Calculated properties

| compound | space group | case | functional | remark | result |
|---|---|---|---|---|---|
| ordered Zn0.4Cd0.6Se0.1S0.1Te0.8 | P1, No. 1 | +1% (001) biaxial strain, out-of-plane dimension fixed | PBEsol+D3 | - | theoretical minimum vertical band gap 0.700 eV |
| AgLi2InF6 | R3 | - | G0W0+BSE | - | exciton binding energy (lowest direct state) 1.631 eV; index of refraction n at a wavelength of 589 nm accounting for electron-hole attraction 1.527 |
| InO3Sb | Pnma, No. 62 | - | DFT (PBEsol) | - | cell volume per atom 13.3 Å³/atom |
| C12H4F4Cl2Se2 | P-1, No. 2 | uniaxially strained by -1.5% along [010], zero transverse strain | r²SCAN+D3(BJ) | doubtful | mh* (harmonic average over directions) 1.026 m_e |